DFT results

compound	space group	case	method	remark	result	measured
gallium selenide (GaSe)	-	neutral vacancy on the Ga sublattice in a sheet, 36-atom cell	r²SCAN	doubtful	total spin magnetic moment of the cell 0.499 μB; maximum spin magnetic moment on a single atom 0.015 μB	-
CaAlBSnO6	No. 146	-	GGA-PBEsol	-	effective mass of electrons 0.51 m0	-
InGa2P3	Imm2	(010) surface, 11.8 Å film	optB88-vdW	doubtful: it includes the strain energy of another functional's geometry	γ_surf 0.9 J m⁻²	-
ordered Sc0.5In0.5N	No. 12	(100) facet, 13.7 Å film	GGA-PBE	-	VBM depth below vacuum 4.2 eV	-
aluminum nitride (AlN)	-	-	GGA-PBEsol	doubtful: it includes the strain energy of another functional's geometry	formation energy -1.5 eV/atom	formation enthalpy = -78.47 kcal/mol (hexagonal)
Y3Sc2InN6 (yttrium scandium indium nitride)	No. 6	neutral Sc-on-Y antisite defect (site 3 of 3), 24-atom cell	GGA-PBEsol	-	average outward displacement of the defect's nearest neighbors -0.058 Å; maximum atomic displacement in the host lattice 0.072 Å	-
Ga3PAsSb	No. 156	-	MACE-MPA-0 (machine-learned potential)	without LO-TO splitting	maximum zone-center phonon frequency (no LO-TO splitting) 333 1/cm	-
Ge3SSeTe	No. 8	(010) facet, 5.9 Å film	LDA	-	E_vac − E_CBM 4.4 eV	-